DFT results

| Compound | Symmetry | Case | Method | Remark | Result |
|---|---|---|---|---|---|
| As18BiIn17 | R3m | - | HSE06 hybrid DFT | - | theoretical energy separation between the highest filled and lowest empty states 0.165 eV; largest atomic spin magnetic moment 0.000 μ_B |
| Mg4STe3 | Pmn2_1 | antimony incorporated on the magnesium sublattice (Sb(Mg)) (site 3 of 3), substituted fraction x = 1/16 | DFT (PBEsol) | - | theoretical energy separation between the highest filled and lowest empty states 0.380 eV |
| InGa3Se3S | R3m | neutral Ga-on-Se antisite (site 1 of 3), 32-atom cell | DFT-LDA | doubtful: the moment doesn't fit the electron count, so bands are partly filled on this k-mesh | theoretical energy separation between the highest filled and lowest empty states 0.000 eV |
| In7As2Sb5 | P1 | neutral Sb interstitial, 42-atom cell | HSE12s | doubtful: the step to a band edge, which was taken from another method's bands, may not hold here | theoretical energy separation between the highest filled and lowest empty states 0.120 eV |
| LT-GePtTi | - | molybdenum incorporated on the titanium sublattice (Mo(Ti)), substituted fraction x = 1/8 | HSE06 hybrid DFT | - | theoretical energy separation between the highest filled and lowest empty states 0.662 eV; net μ_spin per cell 2 μ_B; largest atomic spin magnetic moment 1.639 μ_B |
| Al2As3Ga3N2 | Cm | neutral arsenic self-interstitial (As(i)), supercell size: 40 atoms | r2SCAN+D3(BJ) | - | theoretical energy separation between the highest filled and lowest empty states 0.058 eV |
| wolframite-type InO4Ta | - | platinum incorporated on the indium sublattice (Pt(In)), 25% Pt doping | DFT (PBEsol) | - | theoretical energy separation between the highest filled and lowest empty states 0.000 eV |
| AsCd2Sb3Sn2 | C2 | aluminum incorporated on the cadmium sublattice (Al(Cd)), substituted fraction x = 1/8 | HSE06 hybrid DFT | - | theoretical energy separation between the highest filled and lowest empty states 0.000 eV |
| S3Ti | P2_1/m | iodine incorporated on the sulfur sublattice (I(S)) (site 1 of 3), 8.33% I doping | HSE06+D3(BJ) | - | theoretical energy separation between the highest filled and lowest empty states 0.000 eV |
| double perovskite CoNbO6Sr2 | Fm-3m | arsenic incorporated on the oxygen sublattice (As(O)), substituted fraction x = 1/24 | DD-RSH-CAM | - | theoretical energy separation between the highest filled and lowest empty states 2.071 eV; net μ_spin per cell 13 μ_B; largest atomic spin magnetic moment 3.459 μ_B |
| MgHg2Zn2Te5 | I-4m2 | Al substituting for Mg, 1 in 5 | rVV10 | - | theoretical energy separation between the highest filled and lowest empty states 0.000 eV |
| CaH2O2 | P-3m1 | neutral vacancy on the hydrogen sublattice (V(H)), supercell size: 70 atoms | DD-r2SCANH | - | theoretical energy separation between the highest filled and lowest empty states 6.388 eV; net μ_spin per cell 1 μ_B; largest atomic spin magnetic moment 0.755 μ_B |
| CsCuSe4 | P2_12_12_1 | neutral vacancy on the cesium sublattice (V(Cs)), supercell size: 48 atoms | HSE06 hybrid DFT | - | theoretical energy separation between the highest filled and lowest empty states 0.000 eV |
| In3GaPAs3 | P1 | neutral In-on-P antisite, 32-atom cell | HSE06 hybrid DFT | - | theoretical energy separation between the highest filled and lowest empty states 0.058 eV |
| In6NAs5 | P3m1 | neutral In-on-As antisite (site 5 of 5), 36-atom cell | DFT (PBEsol) | - | theoretical energy separation between the highest filled and lowest empty states 0.000 eV |
| MgNi2Sb2Ti | I-42d | copper incorporated on the nickel sublattice (Cu(Ni)), substituted fraction x = 1/8 | PBEsol+U | - | theoretical energy separation between the highest filled and lowest empty states 0.000 eV |